Sc$_2$FeAlO$_6$ (Fm$\bar{3}$m) by PET-OMat-S (machine-learned potential) -> lowest optical phonon at the zone centre (negative if imaginary) -383.3 cm⁻¹